{"formula": "BaAs2", "sg": "Pc", "xc": "r²SCAN+rVV10", "spontaneous electric polarisation (P_s) [μC cm⁻²]": 2.5, "barrier height for polarisation switching, upper bound [meV per atom]": 4.0, "potential-well depth of the polar phase (upper limit) [meV per atom]": 4.0, "upper bound on the ideal switching field [MV/cm]": 13.9, "nonpolar reference energy per atom above the polar state [meV per atom]": 4.0}
{"formula": "ZnMnTa2O8", "sg": "C2", "xc": "r²SCAN+U", "spontaneous electric polarisation (P_s) [μC cm⁻²]": 13.1, "barrier height for polarisation switching, upper bound [meV per atom]": 3.7, "potential-well depth of the polar phase (upper limit) [meV per atom]": 3.7, "upper bound on the ideal switching field [MV/cm]": 6.4, "nonpolar reference energy per atom above the polar state [meV per atom]": 3.7}
{"formula": "orthorhombic GeS4Sr3", "sg": "Pmn21, no. 31", "xc": "r²SCAN+rVV10", "spontaneous electric polarisation (P_s) [μC cm⁻²]": 17.1, "barrier height for polarisation switching, upper bound [meV per atom]": 26.2, "potential-well depth of the polar phase (upper limit) [meV per atom]": 26.2, "upper bound on the ideal switching field [MV/cm]": 15.7, "nonpolar reference energy per atom above the polar state [meV per atom]": 26.2}
{"formula": "α-Ca(BH4)2", "sg": "Fddd", "xc": "DFT-r2SCAN", "spontaneous electric polarisation (P_s) [μC cm⁻²]": 0.0}
{"formula": "rhombohedral AlBiO3", "xc": "DFT-r2SCAN", "spontaneous electric polarisation (P_s) [μC cm⁻²]": 93.0, "barrier height for polarisation switching, upper bound [meV per atom]": 29.3, "potential-well depth of the polar phase (upper limit) [meV per atom]": 29.3, "upper bound on the ideal switching field [MV/cm]": 6.9, "nonpolar reference energy per atom above the polar state [meV per atom]": 29.3}
{"formula": "phase III nitrate of potash", "xc": "DFT-r2SCAN", "spontaneous electric polarisation (P_s) [μC cm⁻²]": 12.2, "barrier height for polarisation switching, upper bound [meV per atom]": 27.5, "potential-well depth of the polar phase (upper limit) [meV per atom]": 27.5, "upper bound on the ideal switching field [MV/cm]": 38.4, "nonpolar reference energy per atom above the polar state [meV per atom]": 27.5, "experiment": "spontaneous polarisation = 8 μC/cm² (along [001])"}
{"formula": "Sr2TiO(PO4)2", "sg": "Cc", "xc": "DFT-r2SCAN", "spontaneous electric polarisation (P_s) [μC cm⁻²]": 10.4, "barrier height for polarisation switching, upper bound [meV per atom]": 1.0, "potential-well depth of the polar phase (upper limit) [meV per atom]": 1.0, "upper bound on the ideal switching field [MV/cm]": 1.9, "nonpolar reference energy per atom above the polar state [meV per atom]": 1.0}
{"formula": "orthorhombic CaMg2N4W", "sg": "Pmn21, no. 31", "xc": "DFT-r2SCAN", "spontaneous electric polarisation (P_s) [μC cm⁻²]": 101, "barrier height for polarisation switching, upper bound [meV per atom]": 123, "potential-well depth of the polar phase (upper limit) [meV per atom]": 123, "upper bound on the ideal switching field [MV/cm]": 31.8, "nonpolar reference energy per atom above the polar state [meV per atom]": 123}
{"formula": "orthorhombic MgO3V", "sg": "Cmcm, no. 63", "xc": "r²SCAN+U", "spontaneous electric polarisation (P_s) [μC cm⁻²]": 0.0}
{"formula": "monoclinic AgHgO4V", "sg": "C2, no. 5", "xc": "DFT-r2SCAN", "spontaneous electric polarisation (P_s) [μC cm⁻²]": 3.6, "barrier height for polarisation switching, upper bound [meV per atom]": 24.4, "potential-well depth of the polar phase (upper limit) [meV per atom]": 24.4, "nonpolar reference energy per atom above the polar state [meV per atom]": 24.4}
{"formula": "trigonal HgBr2 (mercury dibromide)", "sg": "P-3m1, no. 164", "xc": "r²SCAN+rVV10", "spontaneous electric polarisation (P_s) [μC cm⁻²]": 0.0}
{"formula": "CaY2F8", "sg": "Fmm2", "xc": "DFT-r2SCAN", "spontaneous electric polarisation (P_s) [μC cm⁻²]": 20.0, "barrier height for polarisation switching, upper bound [meV per atom]": 16.9, "potential-well depth of the polar phase (upper limit) [meV per atom]": 16.9, "upper bound on the ideal switching field [MV/cm]": 18.0, "nonpolar reference energy per atom above the polar state [meV per atom]": 16.9}
{"formula": "LiUO3", "sg": "R3c", "xc": "r²SCAN+U", "spontaneous electric polarisation (P_s) [μC cm⁻²]": 10.0, "barrier height for polarisation switching, upper bound [meV per atom]": 0.2}
{"formula": "monoclinic Li2Se3Sn", "sg": "Cc, no. 9", "xc": "r²SCAN+rVV10", "spontaneous electric polarisation (P_s) [μC cm⁻²]": 48.0, "barrier height for polarisation switching, upper bound [meV per atom]": 65.9, "potential-well depth of the polar phase (upper limit) [meV per atom]": 24.2, "upper bound on the ideal switching field [MV/cm]": 42.0, "nonpolar reference energy per atom above the polar state [meV per atom]": 24.2}
{"formula": "orthorhombic Al4BaO8Sr", "sg": "Imm2, no. 44", "xc": "DFT-r2SCAN", "spontaneous electric polarisation (P_s) [μC cm⁻²]": 84.3, "barrier height for polarisation switching, upper bound [meV per atom]": 118, "potential-well depth of the polar phase (upper limit) [meV per atom]": 114, "upper bound on the ideal switching field [MV/cm]": 44.2, "nonpolar reference energy per atom above the polar state [meV per atom]": 114}
{"formula": "Sr2MgZrS5", "sg": "Cmc21", "xc": "DFT-r2SCAN", "spontaneous electric polarisation (P_s) [μC cm⁻²]": 34.0, "barrier height for polarisation switching, upper bound [meV per atom]": 32.8, "potential-well depth of the polar phase (upper limit) [meV per atom]": 31.7, "upper bound on the ideal switching field [MV/cm]": 30.7, "nonpolar reference energy per atom above the polar state [meV per atom]": 31.7}